DFT results

Q: What does r2SCAN give for Sc4GaB3O12 (space group No. 2)?
A: The density is 3.414 g/cm³, the mean distance to the nearest neighbour is 1.612 Å, the lattice constant a is 5.129 Å, the lattice constant b is 5.809 Å, the lattice constant c is 8.055 Å and the mean distance from the B site to its 6 nearest neighbours is 2.253 Å.

Task: estimate the r2SCAN result for La2PdCu (space group No. 123).
Answer: density 7.596 g/cm³, mean distance to the nearest neighbour 3.164 Å, lattice constant a 3.679 Å, lattice constant c 7.230 Å and mean distance from the Pd site to its 14 nearest neighbours 3.383 Å

Task: estimate the r2SCAN result for PbGe13 (space group No. 119).
Answer: density 5.687 g/cm³, mean distance to the nearest neighbour 2.485 Å, lattice constant a 4.072 Å, lattice constant c 40.55 Å and mean distance from the Pb site to its 4 nearest neighbours 2.662 Å

Task: estimate the r2SCAN result for CdInGaTe2S2 (space group No. 1).
Answer: density 5.001 g/cm³, mean distance to the nearest neighbour 2.462 Å, lattice constant a 5.780 Å, lattice constant b 6.016 Å, lattice constant c 7.058 Å and mean distance from the Cd site to its 4 nearest neighbours 2.701 Å

Task: estimate the r2SCAN result for GaSiP (space group No. 160).
Answer: density 3.534 g/cm³, mean distance to the nearest neighbour 2.325 Å, lattice constant a 3.839 Å, lattice constant c 28.45 Å and mean distance from the Ga site to its 4 nearest neighbours 2.371 Å

Q: What does r2SCAN give for KLi2SbSeS3 (space group Cm)?
A: The density is 2.917 g/cm³, the mean distance to the nearest neighbour is 2.502 Å, the lattice constant a is 8.603 Å, the lattice constant b is 9.562 Å, the lattice constant c is 6.425 Å and the β of the conventional cell is 131.1 °.

Task: estimate the r2SCAN result for TaZr2MoP4 (space group Pmm2).
Answer: density 7.162 g/cm³, mean distance to the nearest neighbour 2.561 Å, lattice constant a 3.333 Å, lattice constant b 3.399 Å, lattice constant c 11.94 Å and mean distance from the Zr site to its 6 nearest neighbours 2.640 Å

Task: estimate the r2SCAN result for AlRuAs (space group No. 129).
Answer: density 7.068 g/cm³, mean distance to the nearest neighbour 2.517 Å, lattice constant a 4.155 Å, lattice constant c 5.525 Å and mean distance from the Al site to its 10 nearest neighbours 2.755 Å